Calculated properties

Formula; Space group; Case; Functional; Mean electronic relative permittivity; Long-wavelength refractive index (mean over directions)
BaO₆PV; No. 149; in the unit cell of BaVAsO₆; PBEsol+U; 4.527; 2.127